DFT results

formula & system & theory & remark & result \\
\hline
the gas-phase reaction SiH3(StBu) → SiH2 + tBuSH & - & transition-state theory on PBE0-D3(BJ) & not checked against measurements; the saddle lies below the separated products & common logarithm of the unimolecular rate coefficient in the high-pressure limit (s⁻¹), 200 °C -13.8; common logarithm of the unimolecular rate coefficient in the high-pressure limit (s⁻¹), 300 °C -8.6; common logarithm of the unimolecular rate coefficient in the high-pressure limit (s⁻¹), 400 °C -5.3 \\
amorphous 4:2:3 indium-gallium-zinc oxide & O atom (bonded to 2 In, 1 Ga and 1 Zn at 1.92 to 2.30 Å), defect-free, quenched sample 2 & LAK on r²SCAN geometries & such values missed their lab check; a learned potential made the glass & ¹⁷O NMR quadrupolar coupling parameter C_Q -2.53 MHz \\
A-type La2O3 & lanthanum–oxygen divacancy (V(La)–V(O)), charge -2, spin 1/2, on the O site with 4 La at a mean 2.39 Å, about Cs symmetry, nucleus: La with 6 O at 2.35 to 2.66 Å, 4.02 Å from the atom with the most spin, mean of 2 alike & PBEsol on HSE06 geometries & - & net spin within the atom's Voronoi cell 0.204 electrons \\
amorphous Al2O3 with 7.2 OH per nm², carrying the product of O-H* + Ru(EtCp)2 → O-Ru(EtCp)* + EtCpH & reaction Ru(EtCp)* + H2 → RuH(EtCp)* + H* (with that H on an atom that held the fragment), 1.11 nm² cell & r²SCAN+rVV10 & one patch of a glass that a learned potential made; the slab has a lower form & H-O distance of the bond formed in the reaction, in the product geometry 0.97 angstrom; Ru-H distance of the bond formed in the reaction, in the product geometry 1.67 angstrom \\
Cl at the Σ17 (410)[001] symmetric tilt grain boundary in fcc Cu & substituting for Cu, 3.79 solute atoms per nm² & PBEsol + Landauer transport & the same calculation in r2SCAN missed its lab check on pure metals' clean boundaries; the solute changed the boundary's structure; may not be converged & increase in resistance-area product over the clean boundary 0.546 fΩ m²; RA product 0.674 fΩ m²; mean probability of electron backscattering at the interface 43.5 %; G/A (Landauer) 0.6445 ×10¹⁵ S/m² \\
Hf atom inserted into amorphous Ru50Ta50 & relaxed from the largest voids, mean over sites & PBEsol on r²SCAN geometries & the same calculation in r2SCAN missed its lab check; a learned potential made the glass; some hops end in hardly any well; single hops understate the barrier to diffusion & lowest single-hop migration barrier 1.88 eV \\
WF6 + bare wurtzite ZnO(10-10) system & coverage 0.75 per nm², intact & RPBE-D3//r²SCAN+rVV10 & not checked against measurements; a bond of the surface opens & electronic adsorption energy ΔE_ads, exothermic negative -1.39 eV \\
methylated a-SiO2 slab modeling SiOCH, bearing 2.8 Si-CH3 groups and 1.4 OH groups per nm² & reaction O-H* + SiHCl3 → O-SiCl3* + H2, 1.45 nm² cell, gas at 10 Pa & transition-state theory on r²SCAN+rVV10 & this method missed its lab check on sticking probabilities; one patch of a glass that a learned potential made; the slab may have a lower form; with estimated vibrations & base-10 logarithm of the Arrhenius A factor for reaction from the adsorbed precursor state in s⁻¹ at 250 °C 11.2; base-10 logarithm of the unimolecular rate constant from the adsorbed state in s⁻¹ at 250 °C -2.8 \\
pyrite-type NiP2 & r2SCAN structure & r2SCAN meta-GGA & its Fermi surface is small, so slight doping could change this greatly; it has a gap, or nearly one, in some functional, so may be no metal & average Fermi velocity 2.74 ×10⁵ m/s \\
wet-etch step in which HF in water breaks the Si-O bond of the SiO2 cluster model Si(OSiH3)(OH)2-OSiH3 & 3 further explicit waters, etchant at 1 mol/L, associative path & ωB97M-V/SMD//B3LYP-D4 & this method missed its lab check & ΔE_elec of the product complex vs. separated reactants -50.9 kJ mol⁻¹ \\
gas-phase reaction Mg(iPr-amd)2 + HF → MgF(iPr-amd) + HiPr-amd & iPr-amd: N,N'-diisopropylacetamidinato & ωB97M(2)//PBE0-D3(BJ) & not checked against measurements & reaction enthalpy change, ΔH_rxn (298 K) -6.9 kJ mol⁻¹ \\
gas-phase reaction PH2(nPr) → PH2 + nPr & - & ωB97M(2)//PBE0-D3(BJ) & - & DH_298 (bond dissociation enthalpy) 300.5 kJ mol⁻¹ \\
amorphous 5:1:6 indium-gallium-zinc oxide & O atom (neighbours Zn at 2.01 Å (which has 4 O), Zn at 2.04 Å (4 O), Zn at 2.06 Å (4 O), In at 2.08 Å (4 O); 2.42 Å from the defect) at an O vacancy holding one H (charge +1; as H on metal; the missing O was bonded to 2 In and 2 Zn; nearest metals Zn at 2.0 Å, In at 2.3 Å, Zn at 2.4 Å, In at 2.5 Å and Zn at 2.9 Å) & r²SCAN ΔSCF & not checked against measurements; a learned potential made the glass; without the cell's charged background, about 0.2 eV higher per unit of positive charge & ΔBE(O 1s) relative to the O mean in the defect-free film 0.13 eV \\
freestanding HfO2 membrane with (101) faces and 2 cation layers, derived from the tetragonal P42/nmc polymorph & indexed on a 3.6 × 3.6 × 5.2 Å cell, with 4 H2O taken up on each face per 45 Å² cell & LDA on r²SCAN+rVV10 geometries & not checked against measurements; it may have no barrier to the lower form; sensitive to the arrangement of H; only metastable & vacuum-level difference ΔE_vac between the two sides (absolute value) 0.00 eV \\
SiClOC(CH3)(CHC(CH3)(O))* → SiOC(CH3)(CHC(CH3)(O))* + Cl* on Ni/Si-terminated NiSi(111) & - & optB88-vdW//rev-vdW-DF2 & not checked against measurements; the surface itself rearranges & reaction energy with each species adsorbed separately -0.31 eV \\
atomic S adsorbed on β-Si3N4(0001) with 6.0 NH2 and 6.0 NH per nm² & coverage 0.67 per nm², reacted: NSH2 (with NH2 from the surface, on Si) & HSE06-D3//r²SCAN+rVV10 & not checked against measurements; other products may be lower & ΔE_ads, reactive, from the gas phase (exothermic < 0) -2.16 eV \\